DFT results

With r2SCAN+rVV10, we obtain for the reaction NH3(g) → N(surface) + 3/2 H2(g) on initially clean Ag(111) after adsorption of 4.6 N atoms per nm² (0.86 nm² surface cell) (remark: this method missed its lab check; a rebuilt layer, which a real surface needn't reach) an integral reaction energy at this coverage, averaged from zero coverage of 3.60 eV.